O vacancy plus N close to the interface between monoclinic-phase HfO2(001) and amorphous SiO2, 2.5 Å from interface 1, on the monoclinic HfO2 side
functional: DFT-HSE06
remark: one site in one model
net spin moment of the cell at charge +2: 1 μ_B
nearest-neighbour distance of the N atom (N–O), q = +2: 1.337 Å
IAO-based partial atomic charge on N at total charge +2: -0.31 e
highest Hirshfeld atomic spin density, on N, q = +2: 0.59 μ_B